At the r2SCAN level, the (110) surface plane of fluorite-type CoSi2 (Fm-3m) (spin-unpolarized) shows a surface energy of 1.96 J/m2.